| formula | symmetry | system | functional | remark | result |
|---|---|---|---|---|---|
| hexagonal La₂O₃ | - | (Y_La + Hf_La) complex, most stable configuration of each charge state | HSE06 hybrid DFT | its two charges lie on unlike sites or axes; not checked against measurements | (+/0) thermodynamic transition level above the valence band edge 4.85 eV; pressure coefficient of ε(+1/0) − EV 32 meV/GPa; pressure derivative of the (+1/0) level depth below the conduction-band minimum -27 meV/GPa |
| corundum (Al₂O₃) | - | Li_Al center, net spin moment: 2 μB for charge +2, 1 μB for charge +1 | DD-r2SCAN | - | (2+/+) thermodynamic transition level above the valence band edge 1.30 eV; (2+/+) thermodynamic transition level below the conduction band edge 8.85 eV |
| InAlP2 | P-4m2 | Si on P's site | DD-RSH-CAM | not converged with the cell's size; this method missed its lab check | (+/0) thermodynamic transition level above the valence band edge 0.14 eV; (+/0) thermodynamic transition level below the conduction band edge 2.24 eV |
| alpha-quartz SiO₂ | - | Au_Si center, most stable configuration of each charge state | HSEsol | not checked against measurements | (+/0) thermodynamic transition level above the valence band edge 0.78 eV |
| cubic Sc2O3 | Ia-3 | Pb on Sc's site, on the 8a site with 6 O neighbours at a mean 2.12 Å | DD-RSH-CAM | spin-orbit coupling matters here, and is left out; the host's gap may be too wide; this method missed its lab check | (+/−) thermodynamic transition level above the valence band edge 3.90 eV; (+/−) thermodynamic transition level below the conduction band edge 3.38 eV |
| interstitial Rh in amorphous Ta₃N₅ | - | most stable site in each amorphous cell, cell-averaged | PBEsol on r2SCAN geometries | not checked against measurements; a learned potential made the glass | (3+/+) thermodynamic transition level above the valence band edge 0.78 eV |
| ZrHfO₄ | Pc, #7 | Rh_Hf center, net spin moment: 0 μB for charge -1, 1 μB for charge -2 | HSE06 hybrid DFT | - | (−/2−) thermodynamic transition level above the valence band edge 3.59 eV; (−/2−) thermodynamic transition level below the conduction band edge 2.03 eV |
| AlGa₇As₈ | F4̄3m, #216 | Znᵢ center, ordered alloy | DD-RSH-CAM | a lower state may be missing; spin-orbit coupling matters here, and is left out; a charge may not be stable; this method missed its lab check | (2+/+) thermodynamic transition level above the valence band edge 1.12 eV; (2+/+) thermodynamic transition level below the conduction band edge 0.59 eV; (+/0) thermodynamic transition level above the valence band edge 1.19 eV; (+/0) thermodynamic transition level below the conduction band edge 0.52 eV |
| cubic diamond (C) | - | (V_C + Be_C) complex, net spin moment: 2 μB for charge -2, 1 μB for charge -3 | HSE06 hybrid DFT | an unsure charge correction | (2−/3−) thermodynamic transition level above the valence band edge 4.91 eV; (2−/3−) thermodynamic transition level below the conduction band edge 0.38 eV |
| interstitial Mo in amorphous Y₂Si₂O₇ | - | most stable site in each amorphous cell, cell-averaged | HSE06 on r2SCAN geometries | not checked against measurements; a learned potential made the glass | (5+/4+) thermodynamic transition level above the valence band edge 1.40 eV; (4+/3+) thermodynamic transition level above the valence band edge 2.27 eV; (3+/2+) thermodynamic transition level above the valence band edge 3.15 eV; (2+/+) thermodynamic transition level above the valence band edge 3.84 eV; (+/0) thermodynamic transition level above the valence band edge 4.40 eV |
| Zn₄SeS₃ | P4̄3m, #215 | Crᵢ center, ordered alloy | HSE06 hybrid DFT | a lower state may be missing; less sure for a partly filled d or f shell; the host's gap may be too narrow; this method missed its lab check | (2+/+) thermodynamic transition level above the valence band edge 1.10 eV; (2+/+) thermodynamic transition level below the conduction band edge 1.94 eV |
| zinc-blende GaAs | F4̄3m, #216 | (V_As + N_As) complex, spin magnetic moments of 1 and 0 μB in charge states 0 and -1, respectively, metastable in charge state 0 | r2SCAN meta-GGA | one charge is never the lowest (negative U); this method missed its lab check | (0/−) thermodynamic transition level above the valence band edge 0.49 eV; (0/−) thermodynamic transition level below the conduction band edge 0.47 eV |